We ran r2SCAN ΔSCF on r2SCAN+rVV10 geometries on a surface Rh atom (bonded to 9 Rh, and to C of the adsorbate; level with the adsorbate-free surface's top heavy atom; one of 6 alike) beside the adsorbed product of the step AlMe2* → AlMe* + Me* (earlier: AlMe3 monomer dissociates at its bond to Me) on adsorbate-free Rh (111) facet (coverage 1.01 per nm²) (remark: its lab check passed, but had no case like this; the product may have lower forms) and found that its core-level Rh 3d5/2 binding energy (from the Fermi level, calibrated to one measured line) is 306.97 eV, its core-level Rh 3d5/2 binding-energy shift (relative to the substrate's own line) is -0.25 eV, its initial-state part of the Rh 3d5/2 shift (relative to the substrate's own line) is -0.31 eV and its final-state (screening) part of the Rh 3d5/2 shift (relative to the substrate's own line) is 0.06 eV.